Simulation summary

With PBE+D3(BJ), we obtain for Ga4SeS3 in No. 156 (+3.6% biaxial strain in the (0001) plane, other dimensions held) a hole effective mass m_h* harmonically averaged over directions of 0.310 mₑ and a half-trace of the in-plane stress tensor (compression negative) of 4.068 GPa.

Calculations on Cd2SSe in No. 115 with revPBE yield a hole effective mass m_h* harmonically averaged over directions of 0.241 mₑ.

Calculations on Ge2Si in No. 74 (+1.5% shear strain between [001] and [100]) with rev-vdW-DF2 yield a hole effective mass m_h* harmonically averaged over directions of 0.081 mₑ, an E_strain of 0.989 meV per atom and a shearing stress of 0.931 GPa.

Calculations on LiBiSeTe in No. 31 (+3% uniaxial strain along [001], other dimensions held) with DFT (PBEsol) yield a hole effective mass m_h* harmonically averaged over directions of 0.781 mₑ, an E_strain of 2.938 meV per atom and a uniaxial stress (tension positive) of 1.184 GPa.